{"compound": "bare Ru(0001)", "system": "reaction Ru(PhEt)(Et-chd) → Ru(PhEt)* + Et-chd* (Ru(PhEt)(Et-chd) = (1-ethyl-1,4-cyclohexadiene)(ethylbenzene)ruthenium) at a full inhibitor layer of butylphosphonic acid (bound by BuPO3H2 → PC4H10O3* + ½ H2; 5.7 per nm²), 1.57 nm² cell", "method": "r2SCAN+rVV10", "remark": "not checked against measurements; a surface atom is drawn up, over an unknown barrier; from a constrained structure, not a true saddle; its electronic state is in doubt; the reference layer relaxed to a lower form", "TS energy relative to separated reactants [eV]": 6.82, "TS energy on the inhibited surface relative to that on the uninhibited surface, each at its best site [eV]": 8.93}
{"compound": "amorphous SiO2 with 4.1 OH/nm²", "system": "reaction O-[C3H9Si]* + Si2Cl6 → O-Si(SiCl3)Cl2* + [C3H9Si]Cl at a full inhibitor layer of (dimethylamino)trimethylsilane (bound by SiMe3(NMe2) + H* → SiC3H9* + C2H7N; 2.8 per nm²), 1.45 nm² periodic slab model", "method": "optB88-vdW//r2SCAN+rVV10", "remark": "not checked against measurements; an unconfirmed saddle; one patch of a glass that a learned potential made; the slab has a lower form", "TS energy relative to separated reactants [eV]": 1.35, "ΔE‡ (from the adsorbed state) [eV]": 2.08}
{"compound": "a-Si3N4 surface bearing 4.3 NH2 groups and 4.3 NH groups per nm²", "system": "reaction MoOF4 → MoOF3* + F*, 1.16 nm² periodic slab model", "method": "r2SCAN+rVV10", "remark": "this method missed its lab check on barriers; its edge-sharing tetrahedra may be unusually reactive; one patch of a glass that a learned potential made; the slab has a lower form", "TS energy relative to separated reactants [eV]": -0.46}
{"compound": "amorphous Al2O3 with 7.2 OH/nm²", "system": "reaction [C5H7O2]* + MoCl5 → Cl* + [C5H7O2]MoCl4* at a full inhibitor layer of acetylacetone (enol) (bound by Hacac + OH* → C5H7O2* + H2O; 3.6 per nm²), less one molecule per cell,, 1.11 nm² periodic slab model", "method": "rev-vdW-DF2//r2SCAN+rVV10", "remark": "not checked against measurements; an unconfirmed saddle; one patch of a glass that a learned potential made; the slab has a lower form", "TS energy relative to separated reactants [eV]": 0.98, "ΔE‡ (from the adsorbed state) [eV]": 1.60}